[DFT (PBEsol)] In3Al3As4Bi2 (Cm): heat of formation = -0.12 eV/atom
[SCAN+rVV10] ordered InP0.5As0.5 (P-3m1), ordered P-3m1 structure with 12% unlike-atom pairs (remark: doubtful: it includes the strain energy of another functional's geometry): heat of formation = -0.01 eV/atom
[MACE-MPA-0 (machine-learned potential)] Sc2O2Se (Immm): heat of formation = -3.03 eV/atom
[HSE06 hybrid DFT] Hf2ZrScNb4 (Cm) (remark: doubtful: it includes the strain energy of another functional's geometry): heat of formation = 0.14 eV/atom